First-principles data

The reaction O-H* + MoO2Cl2 → O-MoO2Cl* + HCl at a full inhibitor layer of pinacolborane (bound by HBpin + H* → BC6H12O2* + H2; 2.8 per nm²), less one molecule per cell, on amorphous SiO<sub>2</sub> with 4.1×10¹⁴ OH/cm² (1.45 nm² surface unit cell) was studied in r2SCAN+rVV10 (remark: one patch of a glass that a learned potential made; the slab has a lower form), where its reacting H–Cl bond distance at the saddle point equals 1.45 Å, its reacting Mo–O bond distance at the saddle point equals 2.01 Å, its reacting O–H bond distance at the saddle point equals 1.32 Å and its reacting Mo–Cl bond distance at the saddle point equals 2.86 Å.